First-principles data

## zinc-blende GaSb (space group F-43m), Al on Ga's site, neutral, 1e20 defects/cm³
r²SCAN + T-matrix and Boltzmann transport results
remark: this method missed its lab check
average phonon-defect scattering rate at 0.5 THz: 0.0074 ns⁻¹
average phonon-defect scattering rate at 1 THz: 0.16 ns⁻¹
average phonon-defect scattering rate at 1.5 THz: 2.5 ns⁻¹
average phonon-defect scattering rate at 2 THz: 13 ns⁻¹
average phonon-defect scattering rate at 3 THz: 1.8 ns⁻¹

## wurtzite Ga0.75Sc0.25N alloyed with Gd at 2.08% of the cation sites, no applied stress, one SQS realization with cell contents Ga35Sc12GdN48
HSE06 hybrid DFT results
remark: not checked against measurements
lattice parameter a: 3.286 Å
c lattice parameter: 5.214 Å

## N_O in amorphous In-Ga oxide (In:Ga = 1:1), on a host O site, original nearest neighbours Ga (1.84 Å), Ga (1.85 Å) and In (2.18 Å)
HSE06 (relaxed in HSE06) results
remark: a learned potential made the glass; not checked against measurements, and a related check on crystals missed; one site in one model
(+1/0) donor level below the conduction band: 1.58 eV
(0/−1) acceptor level below the conduction band: 1.11 eV
(+1/−1) transition level above the valence band: 1.30 eV
(+1/0) donor level above the valence band: 1.06 eV
(0/−1) acceptor level above the valence band: 1.54 eV

## rutile titania, iron replacing titanium (FeTi), charge -2, spin 2, about D2h symmetry
HSE06 hybrid DFT results
integrated spin density summed over all Fe sites: 3.70 electrons
integrated spin density summed over all O sites: 0.22 electrons
integrated spin density summed over all Ti sites: 0.08 electrons

## single P-for-Rh substitution 0.5 Å deep in Si-terminated RhSi(011) (MnP prototype), b < a < c setting, P relaxes off-site
rev-vdW-DF2 results
z(P) − z(top atoms of clean surface): 0.57 Å
Δr(P) relative to the lattice site: 1.41 Å
d_min(P–Si): 2.30 Å
d_min(P–Rh): 2.36 Å
Bader effective charge of P: -0.79 e
greatest distance moved by a host atom: 1.08 Å

## the gas-phase dissociative ionization e⁻ + Al(PH3) → Al⁺ + PH3 + 2 e⁻
PBE0-D3(BJ)//ωB97X-D3(BJ) results
remark: not checked against measurements
thermochemical threshold at 0 K: 6.53 eV

## low-density amorphous structure of InGaZnO4 at 4.75 grams per cubic centimetre, H atom (of a hydroxyl; nearest O at 0.966 and 2.65 Å; its O has Ga at 1.89 Å (which has 4 O), Zn at 2.02 Å (4 O)) at an O vacancy holding two H (charge +2; as one H on metal and a hydroxyl; the missing O was bonded to 2 In and 1 Zn; nearest metals In at 2.0 Å, Zn at 2.5 Å, Zn at 2.8 Å, Zn at 3.7 Å and Ga at 4.0 Å)
LAK on r²SCAN geometries results
remark: such values missed their lab check, which had only other elements; a learned potential made the glass; includes a lasting rearrangement of the glass
nuclear quadrupole coupling constant C_Q of ²H: 0.300 MHz
asymmetry ηQ of the quadrupole coupling tensor: 0.05

## the Cu adatom on fcc Cu(110), ideal cut
r²SCAN + transition-state theory with r²SCAN vibrations results
remark: this method missed its lab check
log10 of the defect diffusivity along [-110] in cm²/s at 300 °C: -5.0
log10 [δ_sD_s (cm³/s)] parallel to [-110], 100 °C: -19.4
log10 [δ_sD_s (cm³/s)] parallel to [-110], 300 °C: -16.0
log10 [δ_sD_s (cm³/s)] parallel to [-110], 400 °C: -15.0

## the aqueous cleavage of the Si-Br bond of SiH3-Br by F⁻, 3 further explicit waters, etchant at 1 mol/L, associative path
r²SCAN-D4/SMD//B3LYP-D4 results
remark: this method missed its lab check; no saddle was found, so a constrained structure stands in for it; in ωB97M-V/SMD it lies below a neighboring minimum, so is no barrier from that side
relative Gibbs energy of TS1 (Si-F formation, 25 °C, separated reactants taken as zero): 27.5 kJ mol⁻¹

## SiMe2Cl2 adsorbed on fluorinated monoclinic HfO2(-111), with 18.3 F per nm², non-dissociative adsorption, θ = 0.76 nm⁻²
HSE06-D3//r²SCAN+rVV10 results
remark: not checked against measurements; the surface is metastable, as it has a lower form
E_ads (negative for stable adsorption): -0.68 eV

## interstitial H near the interface of amorphous HfO2 on amorphous InGaZn4O7, 2.7 Å into the amorphous HfO2 from interface 1, bonded to 1 O at charge +1, bonded to 1 Ga + 1 Zn at charge -1, Fermi level at the VBM of amorphous InGaZn4O7, against H2 molecules
HSE06 hybrid DFT results
remark: one site in one model; not checked against measurements
formation energy of the defect with charge q = +1: -3.37 eV
formation energy of the defect with charge q = 0: 2.40 eV

## cyclo[C(C(CH)(CH2))CCHC(CH2)CHCH](ads) + O(ads) → cyclo[C(C(C)(CH2))CCHC(CH2)CHCH](ads) + OH(ads) on Ru(10-15)
RPBE//rev-vdW-DF2 results
remark: not checked against measurements
reaction energy relative to isolated adsorbed species, without coadsorbate interactions: 0.11 eV

## 4-layer stack of InSe in AbbA BccB CaaC AbbA stacking, stacking written from the bottom layer up, anion sites capitalized, field D/ε0 applied normal to the layers, positive toward the top, no relaxation in the field, top vacuum referenced to bottom vacuum after subtracting the applied potential ramp
DFT-LDA results
remark: not checked against measurements
potential step under an external out-of-plane electric field of 2 V/nm: 5834.1 mV

## the reaction H2* + Cl* → HCl* + H* on Mo(110) precovered with 8.9 Cl per nm², 1.12 nm² cell
RPBE//rev-vdW-DF2 results
remark: the layer rearranges into a higher form than its reference, and a lower one may exist; the barrier may be too high, as the path starts above the reactants' lowest state
ETS − E(separately adsorbed products): 1.10 eV

## Σ93 (825)[11-2] symmetric tilt grain boundary in fcc Ir
RPBE results
remark: not checked against measurements
interfacial work of separation: 3.71 J m-2

## gas-phase reaction InH2(NHtBu) → InH2 + NHtBu
a collision-limit estimate on ωB97M-V//PBE0-D3(BJ) results
remark: not checked against measurements
log10(k∞,max/s⁻¹) at 200 °C: -14.1
log10(k∞,max/s⁻¹) at 300 °C: -8.4
log10(k∞,max/s⁻¹) at 400 °C: -4.4